Calculated properties

[TASK] Mn2InSbO6 (R3, No. 146) (remark: not the ground state): total magnetic moment per atom = 1.00 Bohr magnetons per atom
[DFT-r2SCAN] RuCo2Ni2 (R-3m, No. 166), biaxially strained by +1.6% in the (0001) plane: total magnetic moment per atom = 1.05 Bohr magnetons per atom
[DFT-PBEsol] Gd3GaO (Pm-3m, No. 221), under uniaxial strain of -3.6% in the [001] direction (remark: not the ground state): total magnetic moment per atom = 4.26 Bohr magnetons per atom
[r²SCAN-L] MnIrCoGe (F-43m, No. 216), pressure: 12 GPa: total magnetic moment per atom = 1.25 Bohr magnetons per atom
[r²SCAN+rVV10] Mg3MnO4 (Pm-3m, No. 221): total magnetic moment per atom = 0.00 Bohr magnetons per atom
[DFT-r2SCAN] CrMoAu10 (C2/m, No. 12): total magnetic moment per atom = 0.55 Bohr magnetons per atom
[DFT-HSE06] Fe3Sn2Pb (P-6m2): total magnetic moment per atom = 1.40 Bohr magnetons per atom
[DFT-PBEsol] MnHfN2 (P3m1, No. 156), in the unit cell of ZnHfN2: total magnetic moment per atom = 0.80 Bohr magnetons per atom